## orthorhombic ScGa₂ [Imma, no. 74]
r²SCAN results
remark: without LO-TO splitting
highest zone-center phonon frequency: 239 cm-1